Task: estimate the PBEsol ΔSCF on r²SCAN+rVV10 geometries result for a surface Al atom (bonded to 3 N, and to N of the adsorbate; 1.7 Å below the adsorbate-free surface's top heavy atom) beside intact adsorbed pyridine on AlN(0001) surface with three F atoms per four surface Al atoms (θ = 1.00 nm⁻²) (remark: its lab check passed, but had no case like this; the slab has an unscreened polarization field; the slab's own field lowers the top's lines by roughly 0.55 eV against the substrate's; a bond of the surface opens).
Answer: core-level Al 2p3/2 binding-energy shift (relative to the substrate's own line) 0.01 eV

Q: What does r²SCAN ΔSCF on r²SCAN+rVV10 geometries give for a surface Al atom (bonded to 5 O, and to N of the adsorbate; 1.6 Å below the adsorbate-free surface's top heavy atom) beside intact adsorbed aniline on α-Al2O3(1-102) after hydroxylation, with 4.1 OH/nm² in terminal and 4.1 OH/nm² in bridging positions (θ = 0.82 nm⁻²)?
A: The core-level Al 2p3/2 binding-energy shift (relative to the substrate's own line) is 0.04 eV, the initial-state part of the Al 2p3/2 shift (relative to the substrate's own line) is 0.02 eV and the final-state (screening) part of the Al 2p3/2 shift (relative to the substrate's own line) is 0.02 eV.